Relaxed structures from a DFT study of one triplet O2 molecule in amorphous SiOₓ with x = 1.5 (modelled as Si44O66)

They can include metastable forms, forms that only their symmetry keeps from distorting, and reference structures, such as a clean host or a free molecule. Many lattices were held, and may come from another functional. Learned potentials proposed many of the starting structures, and made any amorphous part.

A cell of the film with one added O2 (68 O and 44 Si atoms, net moment 2 μB), relaxed in r2SCAN+rVV10:
112
Lattice="11.9118 0.0779 0.0449 0.0777 11.8658 0.1888 0.0449 0.1892 12.0088" pbc="T T T"
O 3.496 1.688 0.133
Si 9.979 3.264 0.24
O 10.399 9.298 0.208
O 1.756 11.553 0.227
O 6.235 8.852 0.273
O 6.108 1.243 0.398
O 8.864 4.403 0.638
O 2.96 5.147 0.615
O 1.744 7.462 0.764
O 5.036 3.603 0.898
Si 7.297 9.899 1.018
Si 8.605 5.939 1.095
O 9.978 6.84 1.179
Si 6.385 0.065 1.497
Si 10.614 8.325 1.526
Si 1.941 10.647 1.577
Si 3.918 4.454 1.706
Si 1.04 8.472 1.823
O 3.567 10.437 1.762
O 0.684 2.753 1.941
Si 10.981 2.639 2.192
O 7.862 6.007 2.541
O 7.483 0.626 2.596
O 4.688 5.538 2.617
O 3.049 3.576 2.743
O 9.782 8.973 2.785
Si 4.573 11.23 2.79
O 10.745 1.198 2.925
O 1.438 11.519 2.87
Si 8.156 9.162 3.1
O 3.748 0.683 3.191
Si 1.691 2.861 3.231
O 10.501 3.834 3.213
O 1.592 8.148 3.336
Si 2.182 0.647 3.721
Si 7.563 7.031 3.784
O 4.855 10.22 4.051
Si 4.752 5.934 4.186
O 6.03 6.919 4.304
O 7.934 10.315 4.255
Si 8.07 11.948 4.252
Si 10.188 0.743 4.407
O 0.935 3.75 4.388
Si 11.262 4.199 4.622
O 3.363 6.633 4.622
Si 2.459 7.979 4.707
O 11.091 5.788 4.834
O 8.544 6.61 5.013
O 7.068 0.799 5.22
O 4.984 4.681 5.165
Si 3.937 9.708 5.315
O 11.206 11.438 5.258
Si 10.011 6.677 5.649
O 8.456 3.03 5.743
O 10.624 8.182 5.678
Si 10.061 2.629 5.82
O 3.842 2.46 5.938
O 1.385 7.875 5.935
Si 2.421 11.453 5.986
Si 7.076 2.214 6.069
Si 5.128 3.445 6.181
O 5.014 9.146 6.42
Si 0.202 10.855 6.489
Si 11.926 8.605 6.591
Si 3.093 1.42 6.949
O 9.941 6.117 7.173
O 10.47 2.213 7.344
O 7.032 1.888 7.661
O 1.866 2.243 7.651
O 5.128 3.918 7.754
O 11.554 11.64 7.907
Si 5.392 9.088 7.989
O 4.192 1.035 8.099
O 11.655 7.92 8.059
O 8.896 0.221 8.158
Si 10.405 0.862 8.242
O 6.987 9.281 8.293
Si 10.381 6.986 8.476
O 4.884 7.691 8.63
O 4.559 10.282 8.693
Si 7.573 0.934 8.823
O 9.129 7.888 8.901
Si 1.803 2.924 9.12
O 0.541 3.917 9.21
Si 4.702 3.981 9.311
O 1.746 9.747 9.33
Si 4.802 11.75 9.296
O 3.095 3.855 9.394
Si 8.01 8.868 9.521
O 6.404 11.896 9.522
O 10.768 5.992 9.67
O 10.696 1.326 9.767
O 5.164 5.404 9.894
O 8.116 1.753 10.111
Si 4.889 6.98 10.105
O 1.77 1.714 10.199
O 8.828 10.14 10.177
Si 11.907 5.07 10.336
O 1.031 9.459 10.28
O 5.301 2.866 10.358
O 3.919 11.845 10.639
O 3.441 7.213 10.796
Si 9.531 1.568 10.904
O 1.16 5.939 10.857
Si 2.693 0.854 11.203
Si 6.737 7.86 11.22
O 11.255 4.239 11.538
Si 9.213 10.454 11.741
Si 2.344 6.531 11.767
Si 5.036 2.501 11.932
O 9.606 12.031 11.942
O 7.658 6.76 11.994

A cell of the film with one added O2 (68 O and 44 Si atoms, net moment 2 μB), relaxed in r2SCAN+rVV10:
112
Lattice="11.9118 0.0779 0.0449 0.0777 11.8658 0.1888 0.0449 0.1892 12.0088" pbc="T T T"
O 3.49 1.67 0.126
Si 9.965 3.264 0.24
O 10.389 9.286 0.197
O 1.76 11.523 0.225
O 6.234 8.844 0.266
O 6.104 1.242 0.408
O 8.847 4.396 0.641
O 2.957 5.183 0.638
O 1.709 7.489 0.694
O 5.013 3.6 0.889
Si 7.291 9.894 1.017
Si 8.595 5.935 1.093
O 9.971 6.831 1.179
Si 10.604 8.319 1.519
Si 1.936 10.635 1.584
Si 3.911 4.458 1.711
Si 6.458 11.925 1.688
Si 1.029 8.468 1.796
O 3.56 10.42 1.782
O 0.675 2.757 1.938
Si 10.972 2.649 2.191
O 7.847 6.01 2.534
O 7.476 0.62 2.6
O 4.697 5.522 2.631
O 3.038 3.576 2.742
O 9.775 8.97 2.778
Si 4.569 11.229 2.792
O 10.734 1.209 2.924
O 1.428 11.516 2.868
Si 8.151 9.16 3.102
O 3.739 0.682 3.185
Si 1.682 2.86 3.229
O 10.496 3.846 3.212
O 1.61 8.114 3.289
Si 2.174 0.645 3.717
Si 7.557 7.027 3.784
O 4.869 10.232 4.06
Si 4.749 5.931 4.196
O 6.028 6.914 4.315
O 7.937 10.313 4.258
Si 8.064 11.946 4.257
Si 10.178 0.756 4.407
O 0.927 3.744 4.39
Si 11.257 4.207 4.623
O 3.361 6.64 4.621
Si 2.459 7.989 4.673
O 11.099 5.798 4.836
O 8.543 6.595 5.005
O 7.062 0.799 5.224
O 4.964 4.685 5.186
Si 3.937 9.707 5.308
O 11.202 11.457 5.256
Si 10.008 6.68 5.644
O 8.443 3.038 5.747
O 10.6 8.194 5.67
Si 10.049 2.64 5.821
O 3.835 2.446 5.936
O 1.361 7.92 5.88
Si 2.417 11.444 5.979
Si 7.067 2.214 6.074
Si 5.112 3.438 6.188
O 5.005 9.134 6.416
Si 0.194 10.868 6.486
Si 11.909 8.625 6.57
Si 3.091 1.403 6.947
O 2.09 5.218 6.935
O 9.941 6.126 7.169
O 10.463 2.221 7.343
O 7.026 1.887 7.666
O 1.866 2.215 7.659
O 2.507 6.071 7.71
O 5.099 3.9 7.762
O 11.559 11.654 7.908
O 11.666 7.929 8.038
Si 5.397 9.071 7.982
O 8.896 0.223 8.15
O 4.193 1.007 8.091
Si 10.402 0.869 8.24
O 6.992 9.275 8.279
Si 10.395 6.994 8.468
O 4.91 7.665 8.617
O 4.552 10.252 8.699
Si 7.568 0.923 8.82
O 9.147 7.897 8.906
Si 1.794 2.885 9.133
O 0.532 3.877 9.219
Si 4.693 3.955 9.324
Si 4.801 11.726 9.291
O 3.091 3.798 9.439
Si 8.012 8.867 9.513
O 6.404 11.874 9.509
O 10.793 5.991 9.65
O 10.685 1.334 9.766
O 5.152 5.382 9.899
O 8.105 1.736 10.116
Si 4.894 6.963 10.096
O 1.75 1.667 10.2
O 8.815 10.147 10.175
Si 11.909 5.052 10.328
O 5.313 2.846 10.362
O 3.924 11.827 10.637
O 1.181 5.9 10.839
O 3.444 7.207 10.776
Si 9.522 1.563 10.906
Si 2.692 0.826 11.202
Si 6.737 7.855 11.211
O 11.233 4.248 11.535
Si 2.343 6.534 11.746
Si 9.206 10.452 11.739
Si 5.028 2.491 11.934
O 9.608 12.026 11.944
O 7.659 6.757 11.983

A cell of the film with one added O2 (68 O and 44 Si atoms, net moment 2 μB), relaxed in r2SCAN+rVV10:
112
Lattice="11.9118 0.0779 0.0449 0.0777 11.8658 0.1888 0.0449 0.1892 12.0088" pbc="T T T"
O 3.503 1.666 0.14
Si 9.986 3.266 0.236
O 10.399 9.309 0.197
O 1.753 11.548 0.222
O 6.236 8.831 0.272
O 6.119 1.284 0.445
O 8.885 4.419 0.624
O 2.909 5.202 0.671
O 1.726 7.533 0.69
O 4.988 3.65 0.836
Si 7.285 9.892 1.016
Si 8.625 5.956 1.071
O 10 6.85 1.164
Si 10.619 8.341 1.517
Si 1.943 10.66 1.583
Si 3.897 4.473 1.708
Si 6.465 11.923 1.684
Si 1.04 8.494 1.807
O 3.57 10.454 1.77
O 0.684 2.755 1.946
Si 10.981 2.645 2.195
O 7.867 6.043 2.507
O 7.538 0.538 2.575
O 4.698 5.524 2.632
O 3.053 3.568 2.741
O 7.397 3.316 2.846
O 9.779 8.979 2.774
Si 4.578 11.242 2.799
O 10.743 1.205 2.928
O 1.44 11.535 2.873
Si 8.157 9.163 3.105
O 3.753 0.691 3.207
Si 1.692 2.863 3.235
O 10.504 3.841 3.217
O 6.287 2.997 3.256
O 1.608 8.127 3.305
Si 2.186 0.653 3.731
Si 7.568 7.035 3.775
O 4.864 10.225 4.054
Si 4.756 5.933 4.198
O 6.04 6.911 4.303
O 7.949 10.287 4.289
Si 8.089 11.918 4.26
Si 10.195 0.744 4.412
O 0.938 3.752 4.392
Si 11.266 4.2 4.628
O 3.367 6.639 4.62
Si 2.46 7.982 4.688
O 11.103 5.79 4.845
O 8.553 6.593 4.993
O 7.076 0.796 5.203
O 4.974 4.702 5.206
Si 3.938 9.708 5.31
O 11.223 11.447 5.261
Si 10.012 6.678 5.646
O 10.618 8.187 5.675
Si 10.065 2.627 5.826
O 8.459 3.023 5.765
O 3.858 2.448 5.935
O 1.378 7.883 5.91
Si 2.427 11.449 5.989
Si 7.078 2.201 6.07
Si 5.136 3.441 6.188
O 5.008 9.137 6.417
Si 0.209 10.856 6.495
Si 11.925 8.607 6.583
Si 3.108 1.413 6.949
O 9.933 6.128 7.173
O 10.486 2.206 7.346
O 7.021 1.854 7.656
O 1.888 2.244 7.652
O 5.136 3.897 7.763
O 11.568 11.636 7.917
Si 5.394 9.073 7.984
O 4.203 1.014 8.097
O 11.664 7.921 8.052
O 8.906 0.217 8.156
Si 10.414 0.857 8.247
O 6.989 9.28 8.278
Si 10.387 6.992 8.474
O 4.901 7.667 8.618
O 4.553 10.258 8.701
Si 7.574 0.913 8.822
O 9.143 7.903 8.905
Si 1.816 2.924 9.121
O 0.551 3.915 9.2
Si 4.713 3.966 9.318
Si 4.805 11.729 9.296
O 3.105 3.857 9.408
Si 8.01 8.876 9.512
O 6.409 11.871 9.526
O 10.771 5.988 9.661
O 10.694 1.327 9.772
O 5.192 5.385 9.897
O 8.112 1.746 10.106
Si 4.904 6.961 10.096
O 1.78 1.713 10.199
O 8.815 10.152 10.177
Si 11.912 5.066 10.326
O 5.304 2.838 10.354
O 3.921 11.833 10.638
O 1.163 5.938 10.846
O 3.456 7.188 10.783
Si 9.525 1.569 10.905
Si 2.697 0.844 11.201
Si 6.744 7.858 11.204
O 11.265 4.229 11.527
Si 9.203 10.459 11.742
Si 2.334 6.554 11.755
Si 5.03 2.505 11.932
O 9.594 12.036 11.947
O 7.689 6.765 11.957

A cell of the film with one added O2 (68 O and 44 Si atoms, net moment 2 μB), relaxed in r2SCAN+rVV10:
112
Lattice="11.9118 0.0779 0.0449 0.0777 11.8658 0.1888 0.0449 0.1892 12.0088" pbc="T T T"
O 3.506 1.696 0.176
O 10.403 9.335 0.235
Si 10 3.294 0.273
O 6.243 8.854 0.317
O 1.756 11.578 0.26
O 6.122 1.309 0.483
O 8.898 4.45 0.652
O 2.911 5.223 0.711
O 1.73 7.559 0.726
O 4.997 3.676 0.875
Si 8.635 5.986 1.105
Si 7.29 9.917 1.058
O 10.01 6.878 1.206
Si 6.389 0.082 1.533
Si 10.626 8.37 1.556
Si 1.946 10.688 1.62
Si 3.905 4.499 1.746
Si 1.047 8.52 1.843
O 3.572 10.479 1.807
O 0.696 2.786 1.987
Si 10.993 2.677 2.236
O 7.868 6.071 2.537
O 7.534 0.566 2.617
O 4.701 5.557 2.665
O 3.066 3.593 2.784
O 9.787 9.009 2.813
Si 4.581 11.265 2.836
O 7.573 3.316 2.929
O 1.444 11.561 2.91
O 10.752 1.236 2.967
Si 8.164 9.19 3.147
O 3.758 0.715 3.246
Si 1.704 2.89 3.277
O 6.417 3.111 3.28
O 10.522 3.875 3.259
O 1.618 8.153 3.34
Si 2.191 0.678 3.769
Si 7.575 7.058 3.809
O 4.866 10.248 4.091
Si 4.763 5.958 4.233
O 6.047 6.935 4.34
O 7.955 10.315 4.331
Si 8.094 11.946 4.299
Si 10.201 0.771 4.449
O 0.953 3.777 4.438
Si 11.28 4.224 4.674
O 3.375 6.663 4.66
Si 2.466 8.006 4.725
O 11.116 5.812 4.901
O 8.563 6.609 5.022
O 7.087 0.828 5.244
O 4.978 4.723 5.237
Si 3.942 9.733 5.349
O 11.225 11.473 5.3
Si 10.016 6.699 5.688
O 10.618 8.21 5.712
O 8.472 3.05 5.824
Si 10.077 2.65 5.87
O 1.381 7.906 5.944
O 3.869 2.469 5.971
Si 2.43 11.474 6.028
Si 7.087 2.229 6.116
Si 5.143 3.467 6.225
O 5.013 9.164 6.456
Si 0.212 10.877 6.532
Si 11.928 8.629 6.617
Si 3.115 1.438 6.986
O 9.924 6.157 7.216
O 10.508 2.224 7.385
O 7.018 1.88 7.701
O 1.897 2.273 7.686
O 5.136 3.925 7.799
Si 5.401 9.1 8.023
O 11.568 11.648 7.959
O 4.208 1.039 8.137
O 11.671 7.941 8.086
O 8.908 0.248 8.19
Si 10.421 0.877 8.287
O 6.997 9.309 8.316
Si 10.39 7.02 8.514
O 4.911 7.694 8.658
O 4.56 10.283 8.742
Si 7.579 0.942 8.865
O 9.155 7.94 8.953
Si 1.822 2.952 9.156
O 0.557 3.943 9.234
Si 4.811 11.756 9.337
O 3.11 3.884 9.447
Si 4.719 3.992 9.355
Si 8.017 8.911 9.552
O 6.414 11.898 9.57
O 10.776 6.014 9.7
O 10.701 1.344 9.813
O 5.2 5.41 9.935
O 8.121 1.772 10.148
Si 4.914 6.986 10.135
O 1.785 1.741 10.233
O 8.818 10.19 10.219
O 5.309 2.863 10.391
Si 11.921 5.095 10.361
O 3.925 11.86 10.677
O 3.468 7.211 10.826
Si 9.534 1.593 10.947
O 1.172 5.967 10.877
Si 2.7 0.873 11.239
Si 6.753 7.887 11.242
O 11.281 4.255 11.563
Si 2.341 6.578 11.793
Si 9.208 10.489 11.785
Si 5.035 2.532 11.971
O 7.705 6.795 11.986
O 9.598 12.064 11.998

A cell of the film with one added O2 (68 O and 44 Si atoms, net moment 2 μB), relaxed in r2SCAN+rVV10:
112
Lattice="11.9118 0.0779 0.0449 0.0777 11.8658 0.1888 0.0449 0.1892 12.0088" pbc="T T T"
O 3.476 1.679 0.063
Si 9.946 3.262 0.164
O 6.223 8.854 0.182
O 6.092 1.233 0.319
O 8.838 4.393 0.6
O 2.98 5.181 0.574
O 1.718 7.477 0.67
O 5.022 3.59 0.835
Si 7.285 9.892 0.939
Si 8.592 5.932 1.051
O 9.968 6.83 1.115
Si 10.602 8.318 1.453
Si 1.93 10.643 1.51
Si 6.455 11.924 1.605
Si 3.925 4.458 1.652
O 3.556 10.432 1.7
Si 1.025 8.472 1.752
O 0.678 2.768 1.858
Si 10.975 2.647 2.105
O 7.484 0.624 2.504
O 7.868 6.002 2.506
O 4.716 5.522 2.568
O 3.039 3.589 2.683
O 9.769 8.974 2.706
Si 4.567 11.232 2.717
O 10.743 1.208 2.843
O 1.429 11.525 2.795
Si 8.144 9.161 3.026
O 3.742 0.689 3.111
O 10.488 3.839 3.126
Si 1.678 2.869 3.155
O 1.588 8.135 3.258
Si 2.176 0.655 3.641
Si 7.562 7.037 3.738
O 4.856 10.229 3.982
Si 4.757 5.935 4.132
O 7.929 10.322 4.174
Si 8.065 11.953 4.164
Si 10.178 0.762 4.324
O 0.914 3.748 4.314
O 6.031 6.924 4.26
Si 11.243 4.211 4.536
O 3.361 6.633 4.549
Si 2.459 7.981 4.629
O 11.083 5.806 4.724
O 8.545 6.635 4.973
O 7.053 0.804 5.123
O 4.979 4.689 5.12
Si 3.933 9.711 5.239
O 11.199 11.465 5.181
Si 10.031 6.699 5.568
O 10.639 8.206 5.59
Si 10.038 2.645 5.741
O 8.43 3.036 5.674
O 3.826 2.464 5.872
O 1.389 7.892 5.863
Si 2.419 11.459 5.903
Si 7.058 2.205 5.992
Si 5.115 3.441 6.121
O 5.003 9.144 6.349
Si 0.2 10.883 6.407
Si 11.933 8.639 6.508
Si 3.081 1.417 6.877
O 10.012 6.139 7.092
O 10.446 2.219 7.263
O 7.01 1.845 7.576
O 1.849 2.23 7.581
O 5.112 3.903 7.695
O 11.56 11.661 7.831
Si 5.374 9.076 7.92
O 4.177 1.02 8.025
O 11.66 7.994 7.992
O 8.894 0.207 8.079
Si 10.395 0.869 8.163
O 6.967 9.272 8.23
Si 10.411 7.024 8.397
O 8.034 4.498 8.522
O 4.876 7.672 8.554
O 4.524 10.261 8.626
Si 7.558 0.898 8.741
O 9.12 7.882 8.805
Si 1.78 2.911 9.05
O 0.52 3.905 9.138
Si 4.677 3.97 9.248
Si 4.782 11.732 9.221
O 3.073 3.84 9.327
Si 8.002 8.849 9.445
O 6.387 11.862 9.439
O 10.815 6.043 9.593
O 10.672 1.345 9.687
O 8.126 4.737 9.722
O 5.132 5.394 9.832
O 8.088 1.716 10.036
Si 4.875 6.973 10.034
O 1.748 1.702 10.13
O 8.813 10.125 10.103
O 5.283 2.859 10.291
Si 11.902 5.069 10.263
O 3.906 11.84 10.567
O 3.43 7.221 10.724
Si 9.506 1.56 10.828
O 1.178 5.891 10.809
Si 2.676 0.843 11.131
Si 6.73 7.844 11.151
O 11.197 4.252 11.441
Si 2.344 6.534 11.703
Si 9.205 10.443 11.665
Si 5.017 2.493 11.864
O 9.605 12.018 11.86
O 7.635 6.759 11.962
O 10.436 9.471 12.137
O 1.789 11.725 12.161

A cell of the film with one added O2 (68 O and 44 Si atoms, net moment 2 μB), relaxed in r2SCAN+rVV10:
112
Lattice="12.0841 -0.2065 0.1246 -0.2069 12.0452 -0.0414 0.1246 -0.0413 11.9298" pbc="T T T"
Si 6.676 8.313 0.124
O 4.609 4.877 0.278
Si 9.596 11.217 0.484
Si 4.114 3.375 0.611
Si 3.23 8.5 0.71
O 7.854 2.652 0.834
O 10.592 3.919 0.889
Si 8.796 8.272 1.04
O 2.57 3.419 1.089
Si 0.713 7.165 1.186
O 9.399 9.777 1.189
O 1.127 5.61 1.284
O 9.781 0.336 1.612
O 1.95 8.108 1.635
O 5.055 2.898 1.844
Si 5.227 8.758 1.801
Si 1.67 4.319 2.094
O 11.523 7.243 2.242
Si 10.857 3.335 2.414
O 5.614 10.224 2.405
O 0.399 3.394 2.514
O 8.918 7.609 2.517
O 5.564 7.527 2.819
Si 10.017 1.216 2.94
Si 5.599 3.321 3.342
Si 10.271 7.118 3.28
O 3.593 11.699 3.309
O 5.884 4.954 3.464
Si 5.101 11.158 3.599
O 8.617 1.517 3.691
O 10.931 0.332 3.947
O 6.295 0.356 3.853
Si 5.255 6.396 3.915
Si 2.633 4.955 4.094
Si 10.223 4.953 4.072
O 3.642 6.267 4.061
Si 7.092 1.748 4.193
O 1.099 11.721 4.161
Si 2.785 0.229 4.483
O 2.776 1.84 4.46
O 10.631 8.089 4.522
Si 3.767 3.092 4.811
O 5.024 10.241 4.946
O 11.557 5.122 5.008
Si 11.746 11.773 4.988
O 9.017 4.562 5.133
O 5.881 6.909 5.301
Si 0.889 4.998 5.573
O 11.235 10.385 5.612
Si 10.739 8.877 5.924
O 3.14 11.804 5.906
O 0.082 0.981 6.113
O 0.801 3.523 6.247
Si 4.355 10.799 6.336
O 10.333 2.655 6.399
O 4.07 3.171 6.423
Si 7.177 2.23 6.524
Si 9.031 3.645 6.496
O 1.155 6.094 6.715
O 7.909 10.483 6.797
Si 11.816 2.212 6.87
Si 6.194 7.185 6.852
O 11.814 8.133 6.923
O 7.637 7.894 6.98
O 2.371 8.366 7.139
Si 8.731 9.091 7.117
O 5.517 11.659 7.081
O 7.914 0.991 7.358
Si 1.011 7.535 7.399
Si 5.122 2.859 7.638
O 6.303 5.749 7.567
O 5.017 8.039 7.582
Si 7.048 11.6 7.598
Si 3.738 9.051 7.676
O 9.233 4.526 7.853
O 11.943 2.078 8.468
O 4.449 1.794 8.684
Si 5.806 4.765 8.757
O 0.903 7.217 8.981
O 10.914 10.43 9.115
O 3.507 9.557 9.201
O 7.024 11.355 9.192
Si 9.608 9.391 9.258
Si 8.723 4.747 9.38
O 7.169 4.314 9.563
Si 0.445 1.676 9.727
O 4.78 5.588 9.724
O 8.839 6.337 9.664
O 2.057 1.924 9.844
Si 3.616 1.502 10.047
O 1.22 10.638 10.065
Si 0.01 6.726 10.236
Si 11.882 11.223 10.17
Si 9.973 7.335 10.293
Si 2.814 10.49 10.329
Si 7.845 10.478 10.273
O 3.696 -0.082 10.37
O 9.642 3.894 10.409
O 12.055 4.905 10.652
O 6.774 9.399 10.856
O 11.753 2.315 11.014
Si 11.042 3.756 11.227
O 4.298 2.35 11.258
Si 4.874 6.125 11.252
O 8.457 11.461 11.422
O 6.335 6.812 11.454
O 3.713 7.202 11.617
O 0.615 7.461 11.552
O 11.136 11.141 11.624
O 7.364 2.153 11.807
O 3.046 9.785 11.758
O 9.8 7.34 11.931

A cell of the film with one added O2 (68 O and 44 Si atoms, net moment 2 μB), relaxed in r2SCAN+rVV10:
112
Lattice="12.0841 -0.2065 0.1246 -0.2069 12.0452 -0.0414 0.1246 -0.0413 11.9298" pbc="T T T"
Si 6.679 8.32 0.133
O 4.612 4.879 0.267
Si 9.6 11.226 0.489
Si 4.135 3.375 0.608
Si 3.235 8.508 0.71
O 1.849 0.467 0.774
O 10.571 3.901 0.904
O 2.6 3.423 1.121
Si 8.798 8.283 1.052
Si 0.722 7.171 1.187
O 9.389 9.793 1.208
O 1.157 5.621 1.268
O 9.812 0.353 1.61
O 0.963 0.755 1.568
O 1.951 8.125 1.635
O 5.109 2.899 1.819
Si 5.226 8.761 1.807
Si 1.689 4.341 2.1
O 11.534 7.229 2.252
Si 10.865 3.34 2.434
O 5.61 10.225 2.419
O 0.408 3.432 2.525
O 8.929 7.615 2.526
O 5.559 7.523 2.819
Si 10.032 1.215 2.954
Si 5.604 3.317 3.336
Si 10.28 7.12 3.289
O 3.584 11.695 3.325
O 5.88 4.951 3.467
Si 5.096 11.157 3.613
O 8.613 1.516 3.672
O 6.288 0.357 3.87
Si 5.262 6.397 3.923
O 10.928 0.323 3.971
Si 2.637 4.965 4.108
Si 10.226 4.958 4.089
O 3.65 6.273 4.096
Si 7.095 1.747 4.197
O 1.099 11.703 4.206
Si 2.783 0.228 4.506
O 2.765 1.838 4.461
O 10.645 8.095 4.527
Si 3.764 3.089 4.8
O 11.557 5.125 5.028
O 5.021 10.239 4.959
Si 11.74 11.767 5.018
O 9.017 4.571 5.148
O 5.91 6.913 5.298
Si 0.892 4.995 5.586
O 11.225 10.382 5.644
Si 10.737 8.869 5.938
O 3.152 11.817 5.926
O 0.074 0.98 6.138
O 0.803 3.518 6.257
O 10.333 2.662 6.41
O 4.08 3.17 6.409
Si 4.359 10.8 6.35
Si 7.184 2.231 6.527
Si 9.03 3.651 6.51
O 1.163 6.087 6.731
O 7.914 10.482 6.8
Si 11.813 2.215 6.887
Si 6.198 7.181 6.854
O 11.809 8.118 6.936
O 7.636 7.894 7.004
O 2.365 8.366 7.145
Si 8.732 9.09 7.129
O 5.523 11.655 7.094
O 7.92 0.991 7.359
Si 1.011 7.529 7.411
Si 5.125 2.862 7.632
O 6.308 5.742 7.563
O 5.01 8.026 7.574
Si 7.056 11.6 7.604
Si 3.737 9.044 7.679
O 9.232 4.529 7.869
O 11.936 2.086 8.486
O 4.448 1.801 8.678
Si 5.806 4.765 8.757
O 0.904 7.208 8.992
O 10.922 10.427 9.11
O 3.512 9.541 9.207
O 7.034 11.36 9.197
Si 9.611 9.394 9.266
Si 8.72 4.74 9.397
O 7.163 4.309 9.571
Si 0.448 1.676 9.738
O 4.785 5.601 9.719
O 8.838 6.329 9.691
O 2.061 1.922 9.841
Si 3.62 1.5 10.041
O 1.227 10.636 10.059
Si 0.006 6.724 10.246
Si 11.887 11.218 10.169
O 3.712 -0.087 10.341
Si 9.972 7.337 10.303
Si 2.822 10.489 10.324
Si 7.854 10.488 10.284
O 9.637 3.877 10.42
O 12.042 4.905 10.675
O 6.784 9.408 10.867
O 11.765 2.313 11.033
Si 11.034 3.746 11.243
Si 4.876 6.133 11.249
O 4.301 2.345 11.257
O 8.459 11.477 11.431
O 6.336 6.822 11.457
O 3.715 7.207 11.62
O 0.612 7.47 11.556
O 11.133 11.12 11.618
O 3.057 9.793 11.757
O 9.808 7.36 11.942

A cell of the film with one added O2 (68 O and 44 Si atoms, net moment 2 μB), relaxed in r2SCAN+rVV10:
112
Lattice="12.0841 -0.2065 0.1246 -0.2069 12.0452 -0.0414 0.1246 -0.0413 11.9298" pbc="T T T"
Si 6.671 8.311 0.127
O 4.577 4.893 0.285
Si 9.566 11.244 0.472
Si 4.13 3.377 0.617
Si 3.228 8.506 0.713
O 10.641 3.93 0.883
O 7.651 4.69 0.939
Si 8.792 8.289 1.04
O 2.594 3.386 1.124
Si 0.725 7.146 1.18
O 9.359 9.809 1.188
O 1.165 5.596 1.262
O 9.742 0.376 1.588
O 1.948 8.106 1.635
O 5.106 2.915 1.83
Si 5.224 8.76 1.806
O 7.986 3.935 1.851
Si 1.687 4.313 2.099
O 11.533 7.201 2.241
Si 10.871 3.345 2.414
O 5.612 10.23 2.403
O 0.411 3.4 2.528
O 8.932 7.625 2.515
O 5.56 7.533 2.83
Si 10.007 1.233 2.927
Si 5.601 3.329 3.348
Si 10.276 7.113 3.277
O 3.598 11.722 3.303
O 5.855 4.964 3.502
Si 5.1 11.164 3.598
O 8.611 1.549 3.683
O 10.915 0.324 3.919
O 6.304 0.353 3.867
Si 5.238 6.414 3.936
Si 2.629 4.97 4.102
Si 10.219 4.952 4.075
O 3.624 6.292 4.077
O 1.094 11.733 4.133
Si 7.089 1.752 4.208
Si 2.779 0.239 4.473
O 2.766 1.85 4.463
O 10.65 8.087 4.513
Si 3.76 3.099 4.81
O 5.006 10.239 4.938
O 11.547 5.133 5.019
Si 11.739 11.779 4.961
O 9.014 4.56 5.138
O 5.865 6.932 5.319
Si 0.882 5.006 5.576
O 11.236 10.391 5.592
Si 10.747 8.883 5.911
O 3.124 11.802 5.896
O 0.074 0.991 6.081
O 0.8 3.529 6.245
Si 4.344 10.804 6.328
O 10.332 2.662 6.411
O 4.077 3.169 6.419
Si 7.184 2.232 6.537
Si 9.032 3.652 6.508
O 1.151 6.1 6.721
O 7.906 10.484 6.778
Si 11.819 2.212 6.863
Si 6.195 7.198 6.867
O 11.825 8.149 6.915
O 7.646 7.895 6.983
O 2.384 8.364 7.137
Si 8.737 9.098 7.106
O 5.514 11.671 7.053
O 7.915 0.988 7.367
Si 1.016 7.546 7.396
Si 5.126 2.862 7.638
O 6.303 5.76 7.579
O 5.03 8.06 7.606
Si 7.041 11.595 7.583
Si 3.741 9.062 7.684
O 9.229 4.535 7.865
O 11.96 2.06 8.456
O 4.455 1.794 8.685
Si 5.805 4.768 8.761
O 0.903 7.239 8.979
O 10.916 10.436 9.119
Si 9.607 9.398 9.25
O 3.496 9.571 9.205
O 6.996 11.329 9.172
Si 8.721 4.747 9.395
O 7.166 4.313 9.572
Si 0.457 1.674 9.723
O 4.771 5.583 9.727
O 8.836 6.337 9.688
O 2.068 1.931 9.848
Si 3.626 1.509 10.05
O 1.215 10.643 10.089
Si 0.011 6.732 10.228
Si 11.878 11.229 10.18
Si 9.974 7.345 10.293
Si 2.811 10.5 10.341
Si 7.834 10.477 10.261
O 3.698 -0.074 10.379
O 9.645 3.891 10.418
O 12.06 4.908 10.623
O 6.774 9.398 10.861
O 11.764 2.319 11.002
Si 11.057 3.759 11.217
Si 4.86 6.132 11.25
O 4.317 2.36 11.256
O 6.321 6.817 11.449
O 8.439 11.482 11.394
O 3.705 7.217 11.607
O 0.619 7.452 11.551
O 11.116 11.157 11.626
O 3.05 9.797 11.769
O 9.814 7.377 11.932
